## tetragonal BaCa3Te4 (P4/mmm)
r²SCAN+D4 results
formation energy per atom: -1.92 eV atom⁻¹

## tetragonal BeS2Zn (I-42d)
PBEsol+D3(BJ) results
remark: doubtful: it includes the strain energy of another functional's geometry
formation energy per atom: -1.02 eV atom⁻¹